DFT results

| Formula | Space group | Case | Theory | Remark | Result |
|---|---|---|---|---|---|
| TaV3Te8 | P-6m2 | - | HSE06+D3(BJ) | - | density of states within about 0.4 eV of the Fermi level 0.287 states/eV per atom; spin polarisation near the Fermi level 27.07 %; largest spin moment on one atom 1.583 μB |
| cubic TaFe4Au | F-43m, no. 216 | neutral Au vacancy defect (Vac_Au), cell size N_atoms = 24 | DFT-r2SCAN | - | density of states within about 0.4 eV of the Fermi level 0.723 states/eV per atom; spin polarisation near the Fermi level -39.66 %; net spin moment of the cell 34.95 μB; largest spin moment on one atom 2.581 μB |
| Ti3NbC2N2 | Cmmm | neutral Ti vacancy (next to 2 C and 4 N), 32-atom cell | vdW-DF3-opt1 | - | density of states within about 0.4 eV of the Fermi level 0.303 states/eV per atom |
| orthorhombic Pd3In2Sb | Cmcm, no. 63 | - | DFT (LDA) | - | density of states within about 0.4 eV of the Fermi level 0.441 states/eV per atom |
| tetragonal Y2PtCu4Ga3 | P-4m2, no. 115 | - | DFT-r2SCAN | - | density of states within about 0.4 eV of the Fermi level 0.499 states/eV per atom |
| cubic K2ScRuO6 | Fm-3m, no. 225 | Sr on the K site (Sr_K), 1 of 8 replaced | mBEEF | - | density of states within about 0.4 eV of the Fermi level 0.467 states/eV per atom |
| tetragonal TaNi9Sb2 | P4/mmm, no. 123 | Nb on the Ta site (Nb_Ta), 1 of 4 replaced | DFT-PBEsol | - | density of states within about 0.4 eV of the Fermi level 0.672 states/eV per atom |
| WC-type RuB | - | Zn on the Ru site (Zn_Ru), Zn doping level: 12.5% | DFT-r2SCAN | - | density of states within about 0.4 eV of the Fermi level 0.232 states/eV per atom |
| tetragonal MgAu2Al | I4/mmm, no. 139 | - | DFT-HSE06 | - | density of states within about 0.4 eV of the Fermi level 0.218 states/eV per atom |
| Mg2Pd3Sn3 | P63/mcm | Li substituting for Mg, 1 in 8 | DFT-HSE06 | - | density of states within about 0.4 eV of the Fermi level 0.281 states/eV per atom |
| cubic Cr6AlP | Pm-3, no. 200 | neutral P vacancy defect (Vac_P), cell size N_atoms = 32 | LAK | - | density of states within about 0.4 eV of the Fermi level 0.654 states/eV per atom |
| Hf2WGa2 | P4/mbm | neutral Hf-on-Ga antisite, 30-atom cell | DFT-PBEsol | - | density of states within about 0.4 eV of the Fermi level 0.593 states/eV per atom |
| tetragonal Ru4Al3B2 | P4/mmm, no. 123 | Ga on the Al site (Ga_Al) (next to 2 Al, 4 B and 8 Ru), 1 of 12 replaced | DFT-HSE06 | - | density of states within about 0.4 eV of the Fermi level 0.158 states/eV per atom |
| tetragonal Ba2AgZn3In4 | P-4m2, no. 115 | neutral H interstitial defect (H_i), cell size N_atoms = 30 | DFT-r2SCAN | - | density of states within about 0.4 eV of the Fermi level 0.462 states/eV per atom |
| tetragonal Y4CS3 | I4/mmm, no. 139 | P on the S site (P_S) (site 1 of 2), 1 of 12 replaced | r²SCAN-L | - | density of states within about 0.4 eV of the Fermi level 0.285 states/eV per atom |
| L12 CrPt3 | - | Ir on the Cr site (Ir_Cr), 1 of 8 replaced | r²SCAN-L | doubtful | density of states within about 0.4 eV of the Fermi level 1.179 states/eV per atom; spin polarisation near the Fermi level 39.55 %; net spin moment of the cell 18.77 μB; largest spin moment on one atom 2.967 μB |
| Ta3W2Mo3P8 | Pm | neutral P vacancy (site 8 of 8), 32-atom cell | DFT-HSE06 | - | density of states within about 0.4 eV of the Fermi level 0.365 states/eV per atom |
| tetragonal Pd12GaSb3 | P4/mmm, no. 123 | neutral Ga antisite on the Pd site (Ga_Pd) (site 1 of 5), cell size N_atoms = 32 | DFT-PBEsol | - | density of states within about 0.4 eV of the Fermi level 0.559 states/eV per atom |
| orthorhombic Zr4Zn6Al3Sn3 | Fmmm, no. 69 | - | OFR2 | - | density of states within about 0.4 eV of the Fermi level 0.300 states/eV per atom |
| trigonal Sr2YS3 | P-3m1, no. 164 | - | DFT-r2SCAN | - | density of states within about 0.4 eV of the Fermi level 0.254 states/eV per atom |
| LiIn2BiS2 | I-4m2 | - | DFT-HSE06 | - | density of states within about 0.4 eV of the Fermi level 0.074 states/eV per atom |
| orthorhombic Sc4Ga3Ge | Pmm2, no. 25 | neutral Sc antisite on the Ga site (Sc_Ga) (site 1 of 3), cell size N_atoms = 32 | DFT-HSE06 | - | density of states within about 0.4 eV of the Fermi level 0.534 states/eV per atom |
| trigonal Al4N3P | P3m1, no. 156 | neutral P antisite on the Al site (P_Al) (site 4 of 4), cell size N_atoms = 32 | DFT-r2SCAN | - | density of states within about 0.4 eV of the Fermi level 0.012 states/eV per atom |
| orthorhombic Ti5Ga2Sn | Fmmm, no. 69 | Ge on the Sn site (Ge_Sn), 1 of 4 replaced | HSEsol | - | density of states within about 0.4 eV of the Fermi level 0.681 states/eV per atom |